## wurtzite GaN (space group P63mc), boron substituting for gallium complexed with a gallium vacancy, charge -1, C1 symmetry, local vibrational mode: the 3rd highest of 6 found about its light atoms, in a phonon gap
DFT-r2SCAN results
remark: its lab check passed, but had no case like this
¹¹B→¹⁰B isotope shift of the harmonic frequency for the defect's B atom: 3.2 cm⁻¹

## 4H-SiC, antisite silicon on the carbon sublattice complexed with titanium substituting for silicon, 4H polytype, charge +3, Cs symmetry, local vibrational mode: the highest of 6, in a phonon gap
DFT-r2SCAN results
remark: its lab check passed, but had no case like this; the ground state's spin is unsure
²⁸Si→³⁰Si isotope shift of the harmonic frequency for the defect's Si atom: -2.8 cm⁻¹
Δν_harm (¹²C→¹³C, one C at 1.93 Å from defect Si): -12.5 cm⁻¹